We ran r2SCAN+rVV10 on Ga2 Sn1 Te1 in I-42d, tetragonal and found that its density is 5.43 g/cm³, its energy above competing phases is 41 meV/atom and its cohesive energy is 3.18 eV/atom.

When antiperovskite Sc<sub>3</sub>InN is calculated with r²SCAN, the density is 4.95 g/cm³, the energy above competing phases is -113 meV/atom, the cohesive energy is 5.13 eV/atom and the states at Fermi level is 0.47 per eV per atom.

We ran r²SCAN on Fe3 Pt5 in Ibam, orthorhombic and found that its density is 16.48 g/cm³, its energy above competing phases is 15 meV/atom, its cohesive energy is 5.60 eV/atom and its states at Fermi level is 0.52 per eV per atom.

We ran r2SCAN+U on O5 Ti2 Y1 in Pmn2<sub>1</sub>, orthorhombic and found that its density is 4.30 g/cm³ and its energy above competing phases is 71 meV/atom.

We ran r2SCAN+U on Cd1 Ni2 O6 Te1 in R3, rhombohedral and found that its density is 6.66 g/cm³ and its energy above competing phases is 8 meV/atom.

We ran r²SCAN on L12 ZrIr3 in Pm-3m and found that its density is 17.92 g/cm³, its energy above competing phases is -129 meV/atom, its cohesive energy is 7.57 eV/atom and its states at Fermi level is 0.63 per eV per atom.

When Ca2 Ir3 Mn1 in R-3m, rhombohedral is calculated with r²SCAN, the density is 11.05 g/cm³, the energy above competing phases is -31 meV/atom, the cohesive energy is 5.29 eV/atom and the states at Fermi level is 0.75 per eV per atom.

When Na3 O4 V1 in Pmn2<sub>1</sub>, orthorhombic (spin polarisation off) is calculated with r2SCAN+U+rVV10, the density is 2.63 g/cm³. In the lab, Na3 O4 V1 (cubic) shows a density of 2.722 g/cm³.

When clinoenstatite (MgSiO<sub>3</sub>) in P2<sub>1</sub>/c, monoclinic is calculated with r²SCAN, the density is 3.15 g/cm³, the energy above competing phases is 110 meV/atom and the cohesive energy is 5.94 eV/atom. Experiment gives it a density of 3.21 g/cm³ (clinoenstatite).

When Ca3 Ge6 Pd20 in Fm-3m, cubic is calculated with r²SCAN, the density is 9.30 g/cm³, the energy above competing phases is -13 meV/atom, the cohesive energy is 4.44 eV/atom and the states at Fermi level is 0.38 per eV per atom.

We ran r2SCAN+U on MnPdO4 in Cmmm and found that its density is 6.29 g/cm³, its energy above competing phases is 36 meV/atom and its states at Fermi level is 0.08 per eV per atom.

We ran r2SCAN+rVV10 on Ac1 P1 in P6<sub>3</sub>/mmc, hexagonal and found that its density is 5.73 g/cm³, its energy above competing phases is 261 meV/atom and its cohesive energy is 5.18 eV/atom.

When F7 Rb1 Sc2 in Cmmm, orthorhombic is calculated with r²SCAN, the density is 3.58 g/cm³, the energy above competing phases is -10 meV/atom and the cohesive energy is 5.56 eV/atom.

We ran r²SCAN on Au2 Mg1 S4 Sn1 in P-4, tetragonal and found that its density is 4.79 g/cm³ and its cohesive energy is 3.51 eV/atom.

We ran r²SCAN on Au2 Ba1 Se4 Si1 in I222, orthorhombic and found that its density is 6.53 g/cm³, its energy above competing phases is 7 meV/atom and its cohesive energy is 3.82 eV/atom.

When Dy1 Sb1 Sc1 in P4/nmm, tetragonal is calculated with r²SCAN, the density is 7.14 g/cm³, the energy above competing phases is -64 meV/atom and the states at Fermi level is 0.629 per eV per atom.